Computed values

With r2SCAN+rVV10, we obtain for the reaction N-H* + Ru(EtCp)2 → N-Ru(EtCp)* + EtCpH (Ru(EtCp)2 = bis(ethylcyclopentadienyl)ruthenium) on amorphous Si3N4 surface with 4.3 NH2 nm⁻² and 4.3 NH nm⁻² (1.16 nm² cell) (remark: its edge-sharing tetrahedra may be unusually reactive; one patch of a glass that a learned potential made; the slab has a lower form) a length of the new Ru-N bond in the product of 1.99 Å.